First-principles data

interstitial O near the interface of amorphous HfO2 on amorphous InGa3Zn2O8, 1.1 Å into the amorphous InGa3Zn2O8 from interface 1, bonded to 1 Hf + 1 O at charge +2, bonded to 1 Ga + 1 Hf + 1 In at charge -2
functional: HSE06
remark: one site in one model; shallow levels aren't counted; includes a wider rearrangement of the stack
stable charge state at the VBM of amorphous InGa3Zn2O8: 2 e
stable charge state at the CBM of amorphous InGa3Zn2O8: -2 e

N_O with added H near the a-Al2O3/a-InGa3Zn2O8 interface, 2.5 Å into the a-InGa3Zn2O8 from interface 1
functional: r²SCAN
remark: one site in one model; shallow levels aren't counted; the passivant doesn't stay bonded at the defect; includes a wider rearrangement of the stack; a more oxidized form may be more stable
stable charge state at the VBM of amorphous InGa3Zn2O8: 6 e
stable charge state at the CBM of amorphous InGa3Zn2O8: 0.00 e